Ti-Cu-Al compound TiCuAl (space group I4mm) by LDA => speed of sound (shear waves, polycrystal) 3.546 km/s, ΘD (elastic) 492.8 K
lithium magnesium zinc arsenide Li4Mg3ZnAs4 (space group P-43m) by PET-OMAD-S (machine-learned potential) => speed of sound (shear waves, polycrystal) 3.180 km/s, ΘD (elastic) 393.1 K
copper indium gallium oxide Cu3In2GaO6 (space group C2/m) by PET-OMAD-S (machine-learned potential) => speed of sound (shear waves, polycrystal) 2.669 km/s, ΘD (elastic) 383.4 K
niobium vanadium iron antimonide NbV3Fe4Sb4 (space group P-43m) by PBEsol => speed of sound (shear waves, polycrystal) 2.814 km/s, ΘD (elastic) 373.2 K
ordered BeTe0.75Se0.25 (space group P-43m) by PBEsol => speed of sound (shear waves, polycrystal) 2.945 km/s, ΘD (elastic) 353.1 K
rubidium yttrium sulfide RbYS2 (space group R-3m), -0.8% (0001) biaxial strain by PBEsol => speed of sound (shear waves, polycrystal) 2.784 km/s, ΘD (elastic) 310.0 K
CSi3 (space group P3m1) by PBEsol => speed of sound (shear waves, polycrystal) 4.452 km/s, ΘD (elastic) 605.9 K
Ag-Cu-Al compound AgCuAl2 (space group P2/m) by PBE => speed of sound (shear waves, polycrystal) 2.217 km/s, ΘD (elastic) 299.1 K
Cs3RbF4 (space group Pm-3m) by PET-OMAD-S (machine-learned potential) => speed of sound (shear waves, polycrystal) 1.600 km/s, ΘD (elastic) 180.8 K
ordered Sc0.25Al0.75N (space group Pm-3m) by PBEsol => speed of sound (shear waves, polycrystal) 6.877 km/s, ΘD (elastic) 1078 K
MgZnO2 (space group Cm) by PBEsol => speed of sound (shear waves, polycrystal) 3.155 km/s, ΘD (elastic) 463.6 K
CuAl3 (space group Cmmm) by PBEsol => speed of sound (shear waves, polycrystal) 3.274 km/s, ΘD (elastic) 444.7 K